With detailed balance with unit sticking on r2SCAN+rVV10//rev-vdW-DF2, we obtain for CH3OH adsorbed on Ir(100) (remark: the same calculation in rev-vdW-DF2 missed its lab check on binding energies) a log10 k_des (s⁻¹) at 200 °C of 6.9, a log10 k_des (s⁻¹) at 300 °C of 8.5 and a log10 k_des (s⁻¹) at 400 °C of 9.5.